Within PET-OMAD-S (machine-learned potential), TiVGe4 in F222 (remark: without LO-TO splitting) is found to have a highest zone-center phonon of 331 cm-1.

Ta5TiC6 in C2/m (+2.4% biaxial strain in the (001) plane) was studied in GGA-PBEsol, where its volume equals 11.2 Å³/atom.

In2SeS in P-6m2 was studied in GW (G0W0 from PBEsol), where its computed band gap equals 1.00 eV.

Within rev-vdW-DF2, Bi2FeAlO6 in Pmm2 (remark: not the ground state) is found to have a volume of 12.8 Å³/atom.

KAg2PS4 in I-42m (at 6 GPa) was studied in GGA-PBEsol, where its electron effective mass equals 0.23 m_e.

Within GGA-PBE, MgZn in R-3m is found to have a density of 3.958 g/cm³, a mean distance to the nearest neighbour of 2.883 Å, a lattice constant a of 3.100 Å, a lattice constant c of 13.57 Å and a shortest distance from Zn to another atom of 2.883 Å.

Within GGA-PBE, a free-standing 2D crystal of MoReS4 is found to have a lattice constant a of 3.144 Å, a lattice constant b of 5.564 Å, a mean distance to the nearest neighbour of 2.397 Å and a height between the outermost atoms of 3.266 Å.

ScRe6Ge6 in P6/mmm was studied in MACE-MPA-0 (machine-learned potential), where its bulk modulus equals 210 GPa.

Within HSE06 hybrid DFT, a sheet of CrSe2 (remark: not the ground state; doubtful: this k-mesh is coarse for a metal) is found to have a work function of 6.49 eV.

Within r2SCAN meta-GGA, MgCd3S2Se2 in Cm is found to have a hole mass (harmonic mean over directions) of 0.358 m_e.

Within GGA-PBE, K2TaNbS6 in R3m (at 4 GPa) is found to have a volume of 22.4 Å³/atom.

CoNiSi4 in I4_1/amd (+1.6% uniaxial strain along [110]) was studied in GGA-PBE, where its density of states within about 0.4 eV of the Fermi level equals 0.205 states/eV per atom, its energy relative to the unstrained cell equals 2.224 meV/atom and its uniaxial stress, positive in tension equals 3.492 GPa.

Within GGA-PBE, RuCuAl in F-43m is found to have a lowest optical phonon at the zone centre (negative if imaginary) of 207.7 cm⁻¹.

Within GGA-PBE, cubic perovskite CsCdF3 (+3.6% shear strain between [001] and [110]) is found to have an energy relative to the unstrained cell of 1.560 meV/atom and a shear stress of 0.733 GPa.

Within rev-vdW-DF2, SnReS4 in P3m1 (at 1.5 GPa) is found to have a density of states within about 0.2 eV of the Fermi level of 0.439 states/eV per atom, a spin polarisation near the Fermi level of 72.56 % and a largest spin moment on one atom of 0.763 μB.

Ge3Si3N8 in R-3m was studied in GGA-PBEsol, where its bulk modulus equals 267 GPa.